Lu2NbVO8 in C2 / MS-PBEl (remark: doubtful: it includes the strain energy of another functional's geometry) / ΔE_mix vs. C2/c LuNbO4 and C2/c LuVO4 3.694 meV atom⁻¹